## amorphous Si22.9Mg10.5Al4.1O62.5
r²SCAN+rVV10 results
remark: a learned potential made the glass
mean Born effective charge (BEC) on aluminum atoms: 2.70 e
mean Born effective charge (BEC) on magnesium atoms: 2.04 e
mean Born effective charge (BEC) on oxygen atoms: -1.67 e
mean Born effective charge (BEC) on silicon atoms: 3.13 e

## amorphous Ti79La13Nb8 oxide
r²SCAN+rVV10 results
remark: a learned potential made the glass
mean Born effective charge (BEC) on lanthanum atoms: 4.61 e
mean Born effective charge (BEC) on niobium atoms: 6.13 e
mean Born effective charge (BEC) on oxygen atoms: -2.63 e
mean Born effective charge (BEC) on titanium atoms: 5.19 e

## amorphous Pb17Nb10.2Hf7.6Bi3O62.2
r²SCAN+rVV10 results
remark: a learned potential made the glass
mean Born effective charge (BEC) on bismuth atoms: 4.19 e
mean Born effective charge (BEC) on hafnium atoms: 5.04 e
mean Born effective charge (BEC) on niobium atoms: 5.63 e
mean Born effective charge (BEC) on oxygen atoms: -2.61 e
mean Born effective charge (BEC) on lead atoms: 3.16 e

## amorphous Si23.8Al6.9Zr3.8O65.5
r²SCAN+rVV10 results
remark: a learned potential made the glass
mean Born effective charge (BEC) on aluminum atoms: 2.67 e
mean Born effective charge (BEC) on oxygen atoms: -1.73 e
mean Born effective charge (BEC) on silicon atoms: 3.30 e
mean Born effective charge (BEC) on zirconium atoms: 4.25 e

## amorphous Si18.4B8P7O66.5
r²SCAN+rVV10 results
remark: a learned potential made the glass; the cells have voids
mean Born effective charge (BEC) on boron atoms: 2.28 e
mean Born effective charge (BEC) on oxygen atoms: -1.55 e
mean Born effective charge (BEC) on phosphorus atoms: 3.37 e
mean Born effective charge (BEC) on silicon atoms: 3.31 e

## amorphous Ta17.5Bi15.5O67
r²SCAN+rVV10 results
remark: a learned potential made the glass
mean Born effective charge (BEC) on bismuth atoms: 4.39 e
mean Born effective charge (BEC) on oxygen atoms: -2.61 e
mean Born effective charge (BEC) on tantalum atoms: 6.07 e

## amorphous Ta21.7Ti5.6Zr2.4O70.3
r²SCAN+rVV10 results
remark: a learned potential made the glass
mean Born effective charge (BEC) on oxygen atoms: -2.53 e
mean Born effective charge (BEC) on tantalum atoms: 6.33 e
mean Born effective charge (BEC) on titanium atoms: 4.85 e
mean Born effective charge (BEC) on zirconium atoms: 5.49 e

## amorphous Al21Ti10.7Hf5.2O63.2
r²SCAN+rVV10 results
remark: a learned potential made the glass
mean Born effective charge (BEC) on aluminum atoms: 3.04 e
mean Born effective charge (BEC) on hafnium atoms: 4.92 e
mean Born effective charge (BEC) on oxygen atoms: -2.17 e
mean Born effective charge (BEC) on titanium atoms: 4.52 e

## amorphous Nb23.5Ga4.5Si2.1O69.8
r²SCAN+rVV10 results
remark: a learned potential made the glass
mean Born effective charge (BEC) on gallium atoms: 3.47 e
mean Born effective charge (BEC) on niobium atoms: 6.07 e
mean Born effective charge (BEC) on oxygen atoms: -2.39 e
mean Born effective charge (BEC) on silicon atoms: 3.99 e

## amorphous Si:H (58 at.% Si and 42 at.% H, mass density 1.881 g cm⁻³)
r²SCAN+rVV10 results
remark: a learned potential made the glass
mean Born effective charge (BEC) on hydrogen atoms: -0.56 e
mean Born effective charge (BEC) on silicon atoms: 0.40 e

## amorphous germanium-arsenic-selenium (41 at.% Ge, 25 at.% As and 34 at.% Se)
r²SCAN+rVV10 results
remark: a learned potential made the glass
mean Born effective charge (BEC) on arsenic atoms: -0.38 e
mean Born effective charge (BEC) on germanium atoms: 1.83 e
mean Born effective charge (BEC) on selenium atoms: -1.89 e

## amorphous Si21.4La8.6B5.7O64.3
r²SCAN+rVV10 results
remark: a learned potential made the glass
mean Born effective charge (BEC) on boron atoms: 2.23 e
mean Born effective charge (BEC) on lanthanum atoms: 3.91 e
mean Born effective charge (BEC) on oxygen atoms: -1.80 e
mean Born effective charge (BEC) on silicon atoms: 3.25 e

## amorphous Hf21Y11.9Nb2.1O65
r²SCAN+rVV10 results
remark: a learned potential made the glass
mean Born effective charge (BEC) on hafnium atoms: 4.89 e
mean Born effective charge (BEC) on niobium atoms: 5.54 e
mean Born effective charge (BEC) on oxygen atoms: -2.47 e
mean Born effective charge (BEC) on yttrium atoms: 3.90 e

## amorphous La18.2Hf7.3Y5.8Ta5.1O63.5
r²SCAN+rVV10 results
remark: a learned potential made the glass
mean Born effective charge (BEC) on hafnium atoms: 4.76 e
mean Born effective charge (BEC) on lanthanum atoms: 4.16 e
mean Born effective charge (BEC) on oxygen atoms: -2.53 e
mean Born effective charge (BEC) on tantalum atoms: 5.48 e
mean Born effective charge (BEC) on yttrium atoms: 3.80 e

## amorphous Ga26.4In11Zn3.3O59.3
r²SCAN+rVV10 results
remark: a learned potential made the glass
mean Born effective charge (BEC) on gallium atoms: 2.95 e
mean Born effective charge (BEC) on indium atoms: 3.27 e
mean Born effective charge (BEC) on oxygen atoms: -2.04 e
mean Born effective charge (BEC) on zinc atoms: 2.16 e

## amorphous germanium-silicon-selenium (25 at.% Ge, 22 at.% Si and 53 at.% Se)
r²SCAN+rVV10 results
remark: a learned potential made the glass
mean Born effective charge (BEC) on germanium atoms: 1.44 e
mean Born effective charge (BEC) on selenium atoms: -1.53 e
mean Born effective charge (BEC) on silicon atoms: 2.12 e

## amorphous Ti17.4Al10.6Nb6.1O65.9
r²SCAN+rVV10 results
remark: a learned potential made the glass
mean Born effective charge (BEC) on aluminum atoms: 3.33 e
mean Born effective charge (BEC) on niobium atoms: 5.77 e
mean Born effective charge (BEC) on oxygen atoms: -2.34 e
mean Born effective charge (BEC) on titanium atoms: 4.86 e

## amorphous Si21.79O59.97B6.78Ba0.97Na6.53K3.96
r²SCAN+rVV10 results
remark: a learned potential made the glass
mean Born effective charge (BEC) on boron atoms: 2.11 e
mean Born effective charge (BEC) on barium atoms: 2.52 e
mean Born effective charge (BEC) on potassium atoms: 1.18 e
mean Born effective charge (BEC) on sodium atoms: 1.07 e
mean Born effective charge (BEC) on oxygen atoms: -1.59 e
mean Born effective charge (BEC) on silicon atoms: 3.07 e

## amorphous B46H27N27 at 2.744 g/cm³
r²SCAN+rVV10 results
remark: a learned potential made the glass; the glass is under strong stress
mean Born effective charge (BEC) on boron atoms: 1.17 e
mean Born effective charge (BEC) on hydrogen atoms: 0.06 e
mean Born effective charge (BEC) on nitrogen atoms: -2.04 e

## amorphous Hf10.6Ti9.2Zr9.2Y5.1O65.8
r²SCAN+rVV10 results
remark: a learned potential made the glass
mean Born effective charge (BEC) on hafnium atoms: 5.09 e
mean Born effective charge (BEC) on oxygen atoms: -2.55 e
mean Born effective charge (BEC) on titanium atoms: 4.91 e
mean Born effective charge (BEC) on yttrium atoms: 4.04 e
mean Born effective charge (BEC) on zirconium atoms: 5.28 e

## amorphous Hf22Al18.8O33.2N26
r²SCAN+rVV10 results
remark: a learned potential made the glass
mean Born effective charge (BEC) on aluminum atoms: 2.85 e
mean Born effective charge (BEC) on hafnium atoms: 4.64 e
mean Born effective charge (BEC) on nitrogen atoms: -2.92 e
mean Born effective charge (BEC) on oxygen atoms: -2.40 e

## amorphous Hf23.3Si14.3O36.8N25.6
r²SCAN+rVV10 results
remark: a learned potential made the glass
mean Born effective charge (BEC) on hafnium atoms: 4.75 e
mean Born effective charge (BEC) on nitrogen atoms: -2.80 e
mean Born effective charge (BEC) on oxygen atoms: -2.39 e
mean Born effective charge (BEC) on silicon atoms: 3.43 e

## amorphous Si7.5Zr6.1Zn2Te18.4O66
r²SCAN+rVV10 results
remark: a learned potential made the glass
mean Born effective charge (BEC) on oxygen atoms: -2.05 e
mean Born effective charge (BEC) on silicon atoms: 3.68 e
mean Born effective charge (BEC) on tellurium atoms: 3.97 e
mean Born effective charge (BEC) on zinc atoms: 2.20 e
mean Born effective charge (BEC) on zirconium atoms: 5.05 e

## amorphous La29.7Y7.3Ba3.7O59.3
r²SCAN+rVV10 results
remark: a learned potential made the glass
mean Born effective charge (BEC) on barium atoms: 2.72 e
mean Born effective charge (BEC) on lanthanum atoms: 4.00 e
mean Born effective charge (BEC) on oxygen atoms: -2.62 e
mean Born effective charge (BEC) on yttrium atoms: 3.66 e

## amorphous Si26.8Al6.6Ca5.4O45.9N15.3
r²SCAN+rVV10 results
remark: a learned potential made the glass
mean Born effective charge (BEC) on aluminum atoms: 2.71 e
mean Born effective charge (BEC) on calcium atoms: 2.38 e
mean Born effective charge (BEC) on nitrogen atoms: -2.12 e
mean Born effective charge (BEC) on oxygen atoms: -1.79 e
mean Born effective charge (BEC) on silicon atoms: 3.14 e

## amorphous Si17.5Ti8.6La6.2Zr2.1O65.6
r²SCAN+rVV10 results
remark: a learned potential made the glass
mean Born effective charge (BEC) on lanthanum atoms: 4.12 e
mean Born effective charge (BEC) on oxygen atoms: -2.02 e
mean Born effective charge (BEC) on silicon atoms: 3.54 e
mean Born effective charge (BEC) on titanium atoms: 4.23 e
mean Born effective charge (BEC) on zirconium atoms: 4.73 e

## amorphous B3N2 (mass density 2.518 g cm⁻³)
r²SCAN+rVV10 results
remark: a learned potential made the glass
mean Born effective charge (BEC) on boron atoms: 1.52 e
mean Born effective charge (BEC) on nitrogen atoms: -2.28 e

## amorphous Zn32.6In14O53.5
r²SCAN+rVV10 results
remark: a learned potential made the glass
mean Born effective charge (BEC) on indium atoms: 3.17 e
mean Born effective charge (BEC) on oxygen atoms: -2.11 e
mean Born effective charge (BEC) on zinc atoms: 2.10 e

## amorphous Al21.6Sc13.7Si3.9O60.8
r²SCAN+rVV10 results
remark: a learned potential made the glass
mean Born effective charge (BEC) on aluminum atoms: 2.78 e
mean Born effective charge (BEC) on oxygen atoms: -2.00 e
mean Born effective charge (BEC) on scandium atoms: 3.53 e
mean Born effective charge (BEC) on silicon atoms: 3.28 e

## amorphous germanium-tellurium-selenium (26 at.% Ge, 31 at.% Te and 43 at.% Se)
r²SCAN+rVV10 results
remark: a learned potential made the glass
mean Born effective charge (BEC) on germanium atoms: 2.38 e
mean Born effective charge (BEC) on selenium atoms: -1.34 e
mean Born effective charge (BEC) on tellurium atoms: -0.14 e

## amorphous Al25.1Si12.4O62.5
r²SCAN+rVV10 results
remark: a learned potential made the glass
mean Born effective charge (BEC) on aluminum atoms: 2.76 e
mean Born effective charge (BEC) on oxygen atoms: -1.73 e
mean Born effective charge (BEC) on silicon atoms: 3.13 e

## amorphous Si30.2Y10.6O24.9N34.3
r²SCAN+rVV10 results
remark: a learned potential made the glass
mean Born effective charge (BEC) on nitrogen atoms: -2.43 e
mean Born effective charge (BEC) on oxygen atoms: -2.09 e
mean Born effective charge (BEC) on silicon atoms: 3.19 e
mean Born effective charge (BEC) on yttrium atoms: 3.67 e